Simulation summary

DFT-r2SCAN gives orthorhombic CsRbAuBi (space group Ama2, No. 40) (remark: doubtful) an ε_s of 12.2.